aqueous conversion of [Co(C4H4O5)(H2O)3] (octahedral, quartet, ligand bound by 1 alcohol OH and 2 carboxyl O, protonated at coordinated alcohol O) to [Co(C4H4O5)(H2O)4] (octahedral, quartet, ligand bound by 2 carboxyl O, protonated at alcohol O), balanced by liquid water; ligand, in any protonation state: L-malate by LC-ωPBE-D3(BJ)/SMD//B3LYP-D4 with no outer waters (remark: not checked against measurements) -> standard Gibbs free energy change at 25 °C 28.7 kJ/mol
aqueous conversion of [TaF(OH)5]⁻ (octahedral, singlet) to [TaOF(OH)3(H2O)]⁻ (octahedral, singlet), balanced with H2O(l) by PBE0-D3(BJ)/SMD//B3LYP-D4 with no outer waters (remark: not checked against measurements) -> standard Gibbs free energy change at 25 °C 0.8 kJ/mol
aqueous conversion of [Si(C4H3O6)(OH)3]²⁻ (trigonal bipyramidal, singlet, ligand bound by 1 alcohol O and 1 carboxyl O, protonated at alcohol O) to [Si(C4H3O6)(OH)3]²⁻ (tetrahedral, singlet, ligand bound by 1 alcohol O, protonated at alcohol O), ligand, in any protonation state: L-tartrate by LC-ωPBE-D3(BJ)/SMD//B3LYP-D4 with no outer waters (remark: not checked against measurements) -> standard Gibbs free energy change at 25 °C 13.8 kJ/mol
aqueous conversion of [Pb(SO4)(H2O)3] (distorted seesaw, singlet, ligand bound by 1 sulfuryl O) to [Pb(SO4)(H2O)2] (trigonal pyramidal, singlet, ligand bound by 1 sulfuryl O), balanced by liquid water; ligand, in any protonation state: sulfate by LC-ωPBE-D3(BJ)/SMD//B3LYP-D4 with no outer waters (remark: not checked against measurements) -> standard Gibbs free energy change at 25 °C -7.1 kJ/mol
aqueous conversion of [Cu(C10H12N2O8)(H2O)]³⁻ (distorted trigonal bipyramidal, singlet, ligand bound by 2 amine N and 2 carboxyl O) to [Cu(C10H12N2O8)(H2O)]³⁻ (trigonal bipyramidal, singlet, ligand bound by 2 amine N and 2 carboxyl O), ligand, in any protonation state: ethylenediaminetetraacetate by PBE0-D3(BJ)/SMD//B3LYP-D4 with no outer waters (remark: not checked against measurements) -> standard Gibbs free energy change at 25 °C 3.5 kJ/mol
aqueous conversion of [Ca(HO2)(OH)(H2O)5] (distorted pentagonal bipyramidal, singlet, ligand bound by 1 OH, protonated at coordinated O) to [Ca(HO2)(OH)(H2O)6] (square antiprismatic, singlet, ligand bound by 1 O, protonated at O), balanced by liquid water; ligand, in any protonation state: peroxide by PBE0-D3(BJ)/SMD//B3LYP-D4 with no outer waters (remark: not checked against measurements) -> standard Gibbs free energy change at 25 °C 15.9 kJ/mol
aqueous conversion of [Cu(C5H7O2)(OH)(H2O)2] (square pyramidal, doublet, ligand bound by 2 carbonyl O) to [Cu(C5H7O2)(OH)(H2O)] (square planar, doublet, ligand bound by 2 carbonyl O), balanced by liquid water; ligand, in any protonation state: acetylacetonate by r2SCAN-D4/SMD//B3LYP-D4 with no outer waters (remark: not checked against measurements) -> standard Gibbs free energy change at 25 °C -4.2 kJ/mol
the aqueous conversion of [Pb(C2H4NO2)(H2O)3]⁺ (roughly square pyramidal, singlet, ligand bound by 1 amine N and 1 carboxyl O) to [Pb(C2H4NO2)(H2O)2]⁺ (seesaw, singlet, ligand bound by 1 amine N and 1 carboxyl O), balanced by liquid water; ligand, in any protonation state: glycinate by ωB97M-V/SMD//B3LYP-D4 with no outer waters (remark: not checked against measurements) -> standard Gibbs free energy change at 25 °C -7.5 kJ/mol
aqueous conversion of [Cu(C2H2O2S)(H2O)2]⁻ (distorted T-shaped, singlet, ligand bound by 1 thiol S) to [Cu(C2H2O2S)(H2O)]⁻ (T-shaped, singlet, ligand bound by 1 carboxyl O and 1 thiol S), balanced by liquid water; ligand, in any protonation state: thioglycolate by LC-ωPBE-D3(BJ)/SMD//B3LYP-D4 with no outer waters (remark: not checked against measurements) -> standard Gibbs free energy change at 25 °C -12.7 kJ/mol
the aqueous conversion of [RuF2(OH)3(H2O)]⁻ (octahedral, triplet) to [RuF2(OH)3]⁻ (trigonal bipyramidal, singlet), balanced by liquid water by ωB97M-V/SMD//B3LYP-D4 with no outer waters (remark: not checked against measurements) -> standard Gibbs free energy change at 25 °C 16.8 kJ/mol
coordination change in water from six-coordinate octahedral [SnCl3(OH)(H2O)2] to five-coordinate trigonal bipyramidal [SnCl3(OH)(H2O)] (both in the singlet state), balanced with H2O(l) by LC-ωPBE-D3(BJ)/SMD//B3LYP-D4 with no outer waters (remark: not checked against measurements) -> standard Gibbs free energy change at 25 °C 16.4 kJ/mol
aqueous conversion of [Al(C2H5O7P2)(OH)(H2O)3]⁻ (octahedral, singlet, ligand bound by 2 phosphoryl O, protonated at alcohol O and phosphoryl O) to [Al(C2H5O7P2)(OH)(H2O)2]⁻ (trigonal bipyramidal, singlet, ligand bound by 2 phosphoryl O, protonated at alcohol O and phosphoryl O), balanced by liquid water; ligand, in any protonation state: 1-hydroxyethane-1,1-diphosphonate by r2SCAN-D4/SMD//B3LYP-D4 with no outer waters (remark: not checked against measurements) -> standard Gibbs free energy change at 25 °C 7.2 kJ/mol
the aqueous conversion of [Cd(C3H4N2)(OH)(H2O)4]⁺ (octahedral, singlet, ligand bound by 1 ring N, protonated at ring N) to [Cd(C3H4N2)(OH)(H2O)3]⁺ (trigonal bipyramidal, singlet, ligand bound by 1 ring N, protonated at ring N), balanced by liquid water; ligand, in any protonation state: imidazole by LC-ωPBE-D3(BJ)/SMD//B3LYP-D4 with no outer waters (remark: not checked against measurements) -> standard Gibbs free energy change at 25 °C -7.9 kJ/mol
aqueous conversion of [Ru(HPO4)(H2O)5]⁺ (octahedral, doublet, ligand bound by 1 phosphoryl O, protonated at phosphoryl O) to [Ru(H2PO4)(OH)(H2O)4]⁺ (octahedral, doublet, ligand bound by 1 phosphoryl O, protonated at phosphoryl O ×2), balanced by liquid water; ligand, in any protonation state: phosphate by ωB97M-V/SMD//B3LYP-D4 with 12 explicit outer waters and a learned potential's vibrations (remark: not checked against measurements; unsure by about 10 kJ/mol) -> standard Gibbs free energy change at 25 °C 23.0 kJ/mol
aqueous conversion of [MoO(O2)3]²⁻ (roughly pentagonal bipyramidal, singlet, ligand bound by 6 O) to [MoO(HO2)(O2)2(OH)]²⁻ (pentagonal bipyramidal, singlet, ligand bound by 5 O, protonated at O), balanced by liquid water; ligand, in any protonation state: peroxide by ωB97M-V/SMD//B3LYP-D4 with no outer waters (remark: not checked against measurements) -> standard Gibbs free energy change at 25 °C 26.4 kJ/mol
aqueous conversion of [Cu(CH2N5)2(H2O)3] (square pyramidal, doublet, ligand bound by 2 ring N) to [Cu(CH2N5)2(H2O)4] (octahedral, doublet, ligand bound by 2 ring N), balanced by liquid water; ligand, in any protonation state: 5-aminotetrazolate by PBE0-D3(BJ)/SMD//B3LYP-D4 with no outer waters (remark: not checked against measurements) -> standard Gibbs free energy change at 25 °C 9.0 kJ/mol
the aqueous conversion of [LaF4(H2O)3]⁻ (distorted pentagonal bipyramidal, singlet) to [LaF4(H2O)]⁻ (trigonal bipyramidal, singlet), balanced by liquid water by PBE0-D3(BJ)/SMD//B3LYP-D4 with no outer waters (remark: not checked against measurements) -> standard Gibbs free energy change at 25 °C -18.2 kJ/mol
aqueous conversion of [NbO(C2H6O7P2)(OH)(H2O)2] (distorted octahedral, singlet, ligand bound by 2 phosphoryl O, protonated at alcohol O and phosphoryl O ×2) to [NbO(C2H6O7P2)(OH)(H2O)] (octahedral, singlet, ligand bound by 1 alcohol OH and 2 phosphoryl O, protonated at coordinated alcohol O and phosphoryl O ×2), balanced by liquid water; ligand, in any protonation state: 1-hydroxyethane-1,1-diphosphonate by ωB97M-V/SMD//B3LYP-D4 with no outer waters (remark: not checked against measurements) -> standard Gibbs free energy change at 25 °C 9.5 kJ/mol
the aqueous conversion of [La(HO2)3(H2O)3] (roughly tricapped trigonal prismatic, singlet, ligand bound by 3 O and 3 OH, protonated at coordinated O ×3) to [La(HO2)3(H2O)3] (dodecahedral, singlet, ligand bound by 3 O and 2 OH, protonated at O and coordinated O ×2), ligand, in any protonation state: peroxide by PBE0-D3(BJ)/SMD//B3LYP-D4 with no outer waters (remark: not checked against measurements) -> standard Gibbs free energy change at 25 °C 16.8 kJ/mol
aqueous conversion of [Cu(C6H15NO3)(H2O)]⁺ (roughly tetrahedral, singlet, ligand bound by 2 alcohol OH and 1 amine N, protonated at alcohol O and coordinated alcohol O ×2) to [Cu(C6H15NO3)]⁺ (tetrahedral, singlet, ligand bound by 3 alcohol OH and 1 amine N, protonated at coordinated alcohol O ×3), balanced by liquid water; ligand, in any protonation state: triethanolamine by LC-ωPBE-D3(BJ)/SMD//B3LYP-D4 with no outer waters (remark: not checked against measurements) -> standard Gibbs free energy change at 25 °C 13.3 kJ/mol
aqueous conversion of [Ge(HO2)(OH)5]²⁻ (octahedral, singlet, ligand bound by 1 O, protonated at O) to [Ge(O2)(OH)4]²⁻ (trigonal bipyramidal, singlet, ligand bound by 1 O), balanced by liquid water; ligand, in any protonation state: peroxide by r2SCAN-D4/SMD//B3LYP-D4 with no outer waters (remark: not checked against measurements) -> standard Gibbs free energy change at 25 °C 24.7 kJ/mol
aqueous conversion of [MoOF(OH)2(H2O)2] (distorted octahedral, doublet) to [MoOF(OH)2(H2O)] (trigonal bipyramidal, doublet), balanced with H2O(l) by r2SCAN-D4/SMD//B3LYP-D4 with no outer waters (remark: not checked against measurements) -> standard Gibbs free energy change at 25 °C 10.3 kJ/mol
the aqueous conversion of [TiO(C2H6O7P2)(H2O)3] (distorted octahedral, singlet, ligand bound by 2 phosphoryl O, protonated at alcohol O and phosphoryl O ×2) to [Ti(C2H6O7P2)(OH)2(H2O)] (octahedral, singlet, ligand bound by 1 alcohol OH and 2 phosphoryl O, protonated at coordinated alcohol O and phosphoryl O ×2), balanced by liquid water; ligand, in any protonation state: 1-hydroxyethane-1,1-diphosphonate by r2SCAN-D4/SMD//B3LYP-D4 with no outer waters (remark: not checked against measurements) -> standard Gibbs free energy change at 25 °C 0.6 kJ/mol
the aqueous conversion of [Cd(NO3)2(H2O)4] (pentagonal bipyramidal, singlet, ligand bound by 3 O) to [Cd(NO3)2(H2O)2] (octahedral, singlet, ligand bound by 4 O), balanced by liquid water; ligand, in any protonation state: nitrate by r2SCAN-D4/SMD//B3LYP-D4 with no outer waters (remark: not checked against measurements) -> standard Gibbs free energy change at 25 °C 12.9 kJ/mol
aqueous conversion of [CoCl3(H2O)3]⁻ (distorted octahedral, quartet) to [CoCl3(H2O)2]⁻ (trigonal bipyramidal, quartet), balanced with H2O(l) by r2SCAN-D4/SMD//B3LYP-D4 with no outer waters (remark: not checked against measurements) -> standard Gibbs free energy change at 25 °C -9.9 kJ/mol
aqueous conversion of [ZrF(OH)2(H2O)4]⁺ (pentagonal bipyramidal, singlet) to [ZrF(OH)2(H2O)5]⁺ (dodecahedral, singlet), balanced with H2O(l) by ωB97M-V/SMD//B3LYP-D4 with no outer waters (remark: not checked against measurements) -> standard Gibbs free energy change at 25 °C 20.3 kJ/mol
aqueous conversion of [WO2(HPO4)(OH)2(H2O)]²⁻ (distorted octahedral, singlet, ligand bound by 1 phosphoryl O, protonated at phosphoryl O) to [WO3(H2PO4)(OH)]²⁻ (trigonal bipyramidal, singlet, ligand bound by 1 phosphoryl O, protonated at phosphoryl O ×2), balanced by liquid water; ligand, in any protonation state: phosphate by LC-ωPBE-D3(BJ)/SMD//B3LYP-D4 with no outer waters (remark: not checked against measurements) -> standard Gibbs free energy change at 25 °C 0.1 kJ/mol
aqueous conversion of [B(C6H4O2)(OH)2]⁻ (tetrahedral, singlet, ligand bound by 2 phenolic O) to [B(C6H5O2)(OH)3]⁻ (tetrahedral, singlet, ligand bound by 1 phenolic O, protonated at phenolic O), balanced by liquid water; ligand, in any protonation state: catecholate by ωB97M-V/SMD//B3LYP-D4 with no outer waters (remark: not checked against measurements) -> standard Gibbs free energy change at 25 °C 29.9 kJ/mol
aqueous conversion of [Y(HO2)2(OH)(H2O)3] (distorted dodecahedral, singlet, ligand bound by 2 O and 2 OH, protonated at coordinated O ×2) to [Y(HO2)2(OH)(H2O)5] (capped square antiprismatic, singlet, ligand bound by 2 O and 1 OH, protonated at O and coordinated O), balanced by liquid water; ligand, in any protonation state: peroxide by LC-ωPBE-D3(BJ)/SMD//B3LYP-D4 with no outer waters (remark: not checked against measurements) -> standard Gibbs free energy change at 25 °C 32.5 kJ/mol
aqueous conversion of [TiOCl2(OH)(H2O)2]⁻ (distorted octahedral, singlet) to [TiOCl2(OH)]⁻ (tetrahedral, singlet), balanced with H2O(l) by ωB97M-V/SMD//B3LYP-D4 with no outer waters (remark: not checked against measurements) -> standard Gibbs free energy change at 25 °C -8.7 kJ/mol
aqueous conversion of [Co(C3H6NO3)(H2O)4]⁺ (octahedral, quartet, ligand bound by 1 amine N and 1 carboxyl O, protonated at alcohol O) to [Co(C3H6NO3)(H2O)3]⁺ (octahedral, quartet, ligand bound by 1 alcohol OH, 1 amine N and 1 carboxyl O, protonated at coordinated alcohol O), balanced by liquid water; ligand, in any protonation state: L-serinate by ωB97M-V/SMD//B3LYP-D4 with no outer waters (remark: not checked against measurements) -> standard Gibbs free energy change at 25 °C -1.8 kJ/mol
aqueous conversion of [Fe(C6H5O7)(OH)(H2O)2]⁻ (octahedral, sextet, ligand bound by 1 alcohol O and 2 carboxyl O, protonated at carboxyl O) to [Fe(C6H5O7)(OH)(H2O)]⁻ (trigonal bipyramidal, sextet, ligand bound by 1 alcohol O and 2 carboxyl O, protonated at carboxyl O), balanced by liquid water; ligand, in any protonation state: citrate by ωB97M-V/SMD//B3LYP-D4 with no outer waters (remark: not checked against measurements) -> standard Gibbs free energy change at 25 °C 8.9 kJ/mol